We ran PBE on the (110) CuAu-type NaBi surface (14.4 Å thick layer) (remark: doubtful: it includes the strain energy of another functional's geometry) and found that its surface energy is 0.28 J/m².
We ran LDA on Co1 Cu1 P2 Y1 (space group I-4m2) (remark: doubtful: it includes the strain energy of another functional's geometry) and found that its energy of formation is -0.89 eV per atom.